Calculated properties

Q: What does DFT (r2SCAN) give for Sn_Ga at the As core of the vacancy-type Frank partial in GaAs in F4̄3m, #216 (partial with b = 1/3⟨111⟩ bounding a (111) stacking fault, ξ ∥ ⟨110⟩, lowest-energy core of those found, 1 defect per 16.0 Å of line length) (remark: this method missed its lab check in Si; includes the potential of a charged line, which depends on the cell)?
A: The E_b to the dislocation (q = +1, E_b > 0 attractive) is 0.42 eV.

Task: estimate the harmonic transition-state theory on RPBE//rev-vdW-DF2 result for cyclo[CCH(O)CH₂CH₂CCHCHCH₂]* + O* → cyclo[CCH(O)CH₂CH₂CCHCHCH]* + OH* on Rh(100).
Answer: log10 of the forward rate constant in s⁻¹ at 200 °C, per site at unit coverages 2.2, log10 of the forward rate constant in s⁻¹ at 300 °C, per site at unit coverages 4.1, log10 of the forward rate constant in s⁻¹ at 400 °C, per site at unit coverages 5.4 and log10(k_rev/s⁻¹) at 300 °C, per site at unit coverages 0.5

Q: What does rev-vdW-DF2 give for an ordered monolayer of the phosphonic acid C7H9O3P (R-PO(OH)2 → RPO3H* + H*, R = benzyl, H* on a surface anion) on bare α-Al₂O₃(0001) slab (remark: this kind of calculation missed its lab check; at one density or more, protons moved, so the layer isn't quite the equation's product; at one density or more, the molecules pull a cation off the surface, and may etch it; at one density or more, includes a rearrangement of the surface)?
A: The packing density with the lowest energy per molecule among 2.56, 3.41 and 5.11 is 2.56 molecules/nm².

Task: estimate the HSE06 on r2SCAN geometries result for a Ga atom (neighbours O at 1.84, 1.86 and 1.96 Å; H at 1.55 Å; nearest metal Ga at 3.12 Å; 1.55 Å from the defect) at an O vacancy holding one H (charge 0; as H on metal; the missing O was bonded to 2 Ga and 1 Zn; nearest metals Ga at 1.8 Å, Ga at 1.8 Å, Ga at 3.5 Å, Zn at 3.6 Å and Zn at 3.6 Å) in a-Ga-Zn-O (cation ratio Ga:Zn = 1:1) (remark: a learned potential made the glass; this form is never the stable one in HSE06).
Answer: s-projected atomic spin population (PAW sphere) 0.008 electrons, α minus β p-electron population in the atom's PAW sphere 0.016 electrons and n_d↑ − n_d↓ in the atom's PAW sphere 0.010 electrons

Task: estimate the r2SCAN on HSE06 geometries result for the gold-gallium pair (Au_{Si}–Ga_{Si}) in diamond cubic Si (charge +1, spin 1/2, about Cs symmetry, nucleus: Si with 4 Si at 2.33 to 2.36 Å, 6.14 Å from the atom with the most spin, mean of 2 alike).
Answer: Voronoi spin population of the atom 0.028 electrons

Task: estimate the ωB97M-V//ωB97X-D3(BJ) result for the vapor-phase ligand metathesis of RhH₂F₄ with AlH₃ giving RhH₃F₃ and AlH₂F (remark: not checked against measurements; a species has a lower, rearranged form; a species is a high-lying quartet, not what would really form).
Answer: heat of reaction ΔH at 298 K -334.4 kJ mol⁻¹, reaction free energy ΔG at 100 °C and 1 bar -341.5 kJ mol⁻¹, reaction free energy ΔG at 200 °C and 1 bar -343.1 kJ mol⁻¹, reaction free energy ΔG at 300 °C and 1 bar -344.5 kJ mol⁻¹ and reaction free energy ΔG at 400 °C and 1 bar -345.9 kJ mol⁻¹

Task: estimate the r2SCAN+rVV10//rev-vdW-DF2 result for the surface reaction Ru(C₂H₅)Cl(CO)₃_ads → Ru(C₂H₄)Cl(CO)₃_ads + H_ads on RuAl(110), Al/Ru termination (remark: the same calculation in rev-vdW-DF2 missed its lab check; a ligand is bound by another atom than usual; the slab's lower magnetic state isn't used).
Answer: E_TS − E_IS, with the adsorbed reactant as initial state 1.45 eV

Q: What does r2SCAN+rVV10 give for the band of the O-H stretch of OH bonded to Si (one mode per cell) at the reacting site before the step O-SiMe3* + MoO2Cl2 → O-MoO2Cl* + SiMe3Cl (earlier: SiMe3(NMe2) binds at O-H and loses NMe2 as HNMe2) on Q³ α-cristobalite SiO₂(101) surface (4.9 SiOH nm⁻²) (supercell cross-section 1.6 nm²)?
A: The ⟨d⟩ of the stretching bonds is 0.963 Å and the axial component of the bond's Cartesian interatomic force constant is 48.9 eV/Å².

Q: What does r2SCAN-D4/SMD//B3LYP-D4 give for the cleavage of the B–O bond in the borosilicate glass model cluster B(OH)₂-OSi(OH)₃ by aqueous H₃PO₄ (6 additional explicit H₂O, etchant at 1 mol L⁻¹, associative reaction path) (remark: this method missed its lab check)?
A: The maximum Gibbs energy rise from the reactants or any minimum to a later transition state at 25 °C is 52.2 kJ mol⁻¹ and the base-10 logarithm of the per-bond Eyring rate in s⁻¹ at 25 °C and an etchant concentration of 1 mol L⁻¹ is 3.6.

Q: What does DD-PBE0 give for an O vacancy holding one H in amorphous In-Y oxide (In:Y = 5:1) (site-averaged) (remark: a learned potential made the glass; not checked against measurements; some of its traps are shallow in r2SCAN, and may ionise in a larger cell)?
A: The E_c − ε(1−/1+) is -0.40 eV and the thermodynamic transition level ε(+1/-1) measured downwards from the CBM, after any downhill hop in each charge state is -0.47 eV.

Q: What does HISS give for the fluorine-vacancy pair (F_{C}–V_{C}) in 4H-SiC (kk configuration on C sites, total magnetic moment 0 μ_B for q = +3 and 1 μ_B for q = +2, metastable configuration for q = +3)?
A: The mass-weighted lattice relaxation ΔQ between the +3 and +2 charge states is 1.60 amu^½ Å and the max. atomic displacement, +3/+2 is 0.20 Å.

Task: estimate the HSE06-D3(BJ)//r2SCAN+rVV10 with a ωB97M-V cluster correction result for the reaction H* + H* → H2(g) (recombinative desorption) at two top atoms that face each other across a trough (Ge-H and Sn-H) on H-covered Ge(110) (1.36 nm² cell) (remark: not checked against measurements).
Answer: reaction energy with products at infinite separation 1.83 eV, ΔE_rxn (adsorbed products, before desorption) 1.69 eV and product desorption energy 0.14 eV